First-principles data

We ran r2SCAN+D4 on smirnite (Bi₂O₅Te) and found that its energy of formation is -1.3 eV per atom.